Calculated properties

We ran rev-vdW-DF2 on Ru(0001) under a methylated silica monolayer that faces it with 4 metal-bound oxygens per Si8O12 cell (a model of a low-k dielectric) (remark: not checked against measurements; an idealized interface) and found that its energy gained as the hydroxylated monolayer bonds to the metal and releases H2 (positive if favorable) is 0.465 J/m².